Ti2AgZn3 (space group P4/mmm) was studied in r2SCAN, where its volume-normalized absorption cross section of a small nanosphere in water (400–700 nm) equals 17 μm²/μm³ and its volume-normalized absorption cross section of a small nanosphere in water (700–1350 nm) equals 5.3 μm²/μm³.
Ni5PdZn6 (space group Cmmm) was studied in r2SCAN, where its volume-normalized absorption cross section of a small nanosphere in water (400–700 nm) equals 24 μm²/μm³ and its volume-normalized absorption cross section of a small nanosphere in water (700–1350 nm) equals 5.3 μm²/μm³.
Within r2SCAN, CaAgIn (space group Pnma) is found to have a volume-normalized absorption cross section of a small nanosphere in water (400–700 nm) of 19 μm²/μm³ and a volume-normalized absorption cross section of a small nanosphere in water (700–1350 nm) of 4.8 μm²/μm³.
Mg2Ir3PtSi4 (space group P-4m2) was studied in r2SCAN, where its volume-normalized absorption cross section of a small nanosphere in water (400–700 nm) equals 17 μm²/μm³ and its volume-normalized absorption cross section of a small nanosphere in water (700–1350 nm) equals 5.3 μm²/μm³.
NbNi6Ge (space group P-6m2) was studied in r2SCAN, where its volume-normalized absorption cross section of a small nanosphere in water (400–700 nm) equals 9.3 μm²/μm³ and its volume-normalized absorption cross section of a small nanosphere in water (700–1350 nm) equals 3.1 μm²/μm³.
Ti2N2F (space group I4/mmm) was studied in r2SCAN, where its volume-normalized absorption cross section of a small nanosphere in water (400–700 nm) equals 11 μm²/μm³ and its volume-normalized absorption cross section of a small nanosphere in water (700–1350 nm) equals 17 μm²/μm³.
Within r2SCAN, LaPd4Al (space group Cmmm) is found to have a volume-normalized absorption cross section of a small nanosphere in water (400–700 nm) of 19 μm²/μm³ and a volume-normalized absorption cross section of a small nanosphere in water (700–1350 nm) of 5.1 μm²/μm³.
Within r2SCAN, Zr3Ta3FeGa2 (space group P-62m) is found to have a volume-normalized absorption cross section of a small nanosphere in water (400–700 nm) of 14 μm²/μm³ and a volume-normalized absorption cross section of a small nanosphere in water (700–1350 nm) of 4.8 μm²/μm³.